First-principles data

Compound & System & Functional & Remark & Peak total electron-impact ionization cross section [Å²] \\
\hline
gaseous SiHMe2Cl & name: chlorodimethylsilane & binary-encounter-Bethe (BEB) theory on Hartree-Fock orbitals with an ωB97M-V threshold & this method missed its lab check & 12.2 \\
gaseous Zn(tBu) & name: (tert-butyl)zinc & binary-encounter-Bethe (BEB) theory on G0W0 levels//ωB97X-D3(BJ) & this method missed its lab check & 15.3 \\